HfZr in P-6m2, (11-24) surface; DFT (r2SCAN); surface formation energy: 1.93 J m⁻²
CoNbO4(60-1) in C2/m, #12, no spin; r2SCAN+U; surface formation energy: 1.30 J m⁻²
Co3Ga16Y4(110) in P4/mmm, #123, no spin; DFT (r2SCAN); surface formation energy: 1.33 J m⁻²
CsSbS2 in P21/c, (102) surface; r2SCAN+rVV10; surface formation energy: 0.28 J m⁻²